- monoclinic MnHgNaCl5 in C2/c: r2SCAN+U+rVV10 mean local plus induced spin moment per Mn atom 5 μB